First-principles data

- ZrTiMo2Mg2C2 in P3m1, no. 156, 2/2 SL: LDA density of states within about 0.4 eV of the Fermi energy 0.708 states/eV per atom
- 1T-tantalum(IV) selenide: MS2 density of states within about 0.4 eV of the Fermi energy 0.477 states/eV per atom
- WIr4 in I4/m: rSCAN density of states within about 0.4 eV of the Fermi energy 0.824 states/eV per atom
- Sn4S2Se5Te in P3m1, no. 156: rev-vdW-DF2 density of states within about 0.4 eV of the Fermi energy 0.207 states/eV per atom
- ZrCuSiP in P4/nmm, no. 129: PBEsol density of states within about 0.4 eV of the Fermi energy 0.193 states/eV per atom
- AgAl in P21/m, no. 11: r2SCAN density of states within about 0.4 eV of the Fermi energy 0.223 states/eV per atom
- TiIr2 in C2/m, no. 12: r2SCAN+SOC density of states within about 0.4 eV of the Fermi energy 0.565 states/eV per atom
- AgAuIn2 in P21/c, no. 14, 2/2 SL: r2SCAN density of states within about 0.4 eV of the Fermi energy 0.311 states/eV per atom
- ordered Ta0.5Nb0.5S2 in R3m, no. 160, 2/2 SL: LDA density of states within about 0.4 eV of the Fermi energy 0.527 states/eV per atom
- MgNbFe2 in Fm-3m, no. 225: HSE06 density of states within about 0.4 eV of the Fermi energy 0.449 states/eV per atom, spin polarization P close to the Fermi level -14.24 %, largest single-site spin moment (m_max) 3.393 μB
- HgBiAs in R3m: HSE06 density of states within about 0.4 eV of the Fermi energy 0.266 states/eV per atom
- MnP-type palladium monogermanide: HISS+SOC density of states within about 0.4 eV of the Fermi energy 0.203 states/eV per atom
- TiCo2Pt in P4/mmm: r2SCAN (remark: doubtful) density of states within about 0.4 eV of the Fermi energy 0.543 states/eV per atom, spin polarization P close to the Fermi level -82.95 %, largest single-site spin moment (m_max) 1.400 μB
- Hf2Zr2FeCoNi2 in Amm2, no. 38, 1/1 SL: HSE06 density of states within about 0.4 eV of the Fermi energy 0.599 states/eV per atom
- ZrSeTe in P-3m1: LDA density of states within about 0.4 eV of the Fermi energy 0.282 states/eV per atom
- MnSe in P63/mmc: TASK (remark: not the ground state) density of states within about 0.4 eV of the Fermi energy 0.227 states/eV per atom, spin polarization P close to the Fermi level 26.78 %, largest single-site spin moment (m_max) 4.503 μB